Computed values

## Zr32O9N27 in P31m, (10-10) surface
DFT-r2SCAN results
surface formation energy: 1.83 J/m^2

## IrO2 in Pa-3, (111) surface
DFT-r2SCAN results
electron work function: 5.98 eV

## Be3Te5Zn2 in #5
DFT-r2SCAN results
E_form: -0.50 eV per atom

## EuHg23Cd8S32 in P-42m
r2SCAN+rVV10 results
remark: the magnetic order is undecided
net magnetic moment μ: 0.11 μB per atom

## Ba2VAs3 in Pnma
DFT-r2SCAN results
theoretical density: 5.01 g/cc
decomposition energy ΔE_d (compound minus competing phases): 41 meV per atom
cohesive energy of the solid: 3.94 eV per atom

## F20MgMo3(010) surface in #14
HSE06, as a correction to r2SCAN+U+rVV10 results
IP_HSE06: 10.41 eV
HSE06 electron affinity of the most stable surface: 6.59 eV

## Ba2H3LuO2 in #66
r2SCAN+U, at the ground state's structure results
estimated E_C − E_5d(Ce³⁺): 0.72 eV

## Fe8Ga(10-12) surface in #164
DFT-r2SCAN results
electron work function: 3.80 eV

## BCa2HN2 in #62
DFT-r2SCAN results
bulk elastic modulus: 72 GPa

## V2O5 in P4/nmm, (001) surface
DFT-r2SCAN results
ionization energy: 7.89 eV

## N8Na2Ta5(101) surface in #13
DFT-r2SCAN results
electron work function: 2.88 eV

## Y2Au in Pnma, (210) surface
DFT-r2SCAN results
surface formation energy: 1.16 J/m^2